DFT results

Calculations on an In atom (bonded to 6 O at 2.10 to 2.36 Å) in amorphous mixed oxide of indium, gallium and zinc in the atomic proportions 1:3:6 (non-defective cell, melt-quench realization 8) with DFT (r2SCAN) (remark: such values missed their lab check, which had only other elements; a learned potential made the glass; the sign means little, as η is near 1) yield a quadrupole coupling constant C_Q of ¹¹⁵In of -191 MHz and an asymmetry parameter of the nuclear quadrupole interaction of 0.91.